DFT results

crystal	symmetry	functional	net magnetic moment [μB per atom]
CuCdAuSiTe₄	I-4, No. 82	HSE06+D3	0.00